Task: estimate the r2SCAN+rVV10 result for Al2ZrS5 (C2/c).
Answer: net magnetic moment μ 0.0 μ_B/atom

Q: What does DFT (r2SCAN) give for NaBe₄N₃ (Cmcm, #63)?
A: The net magnetic moment μ is 0.0 μ_B/atom.

Task: estimate the DFT (r2SCAN) result for Cu₂NiS₂ (P-42₁m, #113).
Answer: net magnetic moment μ 0.0 μ_B/atom

Q: What does DFT (r2SCAN) give for CuAl3O5 (P21/m)?
A: The net magnetic moment μ is 0.0 μ_B/atom.

Task: estimate the DFT (r2SCAN) result for BaZnSbTe₄ (P2/c, #13).
Answer: net magnetic moment μ 0.0 μ_B/atom

Q: What does r2SCAN+U give for trirutile LiFe₂F₆ (P4₂nm, #102)?
A: The net magnetic moment μ is 0.0 μ_B/atom.

Task: estimate the DFT (r2SCAN) result for ScSi2O6 (I4/mcm) (remark: the magnetic order is undecided).
Answer: net magnetic moment μ 0.1 μ_B/atom

Task: estimate the DFT (r2SCAN) result for Zn₃O (Pc, #7).
Answer: net magnetic moment μ 0.0 μ_B/atom

Task: estimate the DFT (r2SCAN) result for Ti3GaN (Pm-3m).
Answer: net magnetic moment μ 0.0 μ_B/atom

Task: estimate the r2SCAN+U result for YNiNbO₅ (C2/m, #12).
Answer: net magnetic moment μ 0.0 μ_B/atom

Task: estimate the DFT (r2SCAN) result for Ti₂VMn₂C₂ (I4/mmm, #139).
Answer: net magnetic moment μ 0.0 μ_B/atom

Task: estimate the DFT (r2SCAN) result for BaTe2O7 (Cmcm).
Answer: net magnetic moment μ 0.0 μ_B/atom